First-principles data

At the PBEsol on r²SCAN+rVV10 geometries level, Mg in place of Ti at the 180° domain wall on (100) in tetragonal BaTiO3 (with a and b clamped to SrTiO3, charge -2, defect at (0.5, 0.5, 0.5) of the non-polar parent's cell, one defect per 65 Å² of wall, wall moving held flat) (remark: not checked against measurements; the defect partly reverses its neighbours; uncorrected for its images' field, which can attract the wall) shows an energy barrier for the domain wall to step through the defect in the easier direction of 0.129 eV, an energy barrier for the DW to step through the point defect, hard direction of motion of 0.129 eV, a highest overall energy barrier for domain-wall motion past the defect in the easier direction of 0.369 eV and a highest overall energy barrier for domain-wall motion past the defect in the harder direction of 0.369 eV.